Simulation summary

When Pd$_6$Ni (C2/m) is calculated with HSE06, the E$_f$ is -0.2 eV atom⁻¹. When Ti$_4$Pd$_4$Cu$_4$Ga$_2$AlIn (I$\bar{4}$2m) is calculated with LDA (remark: doubtful: it includes the strain energy of another functional's geometry), the E$_f$ is -0.5 eV atom⁻¹.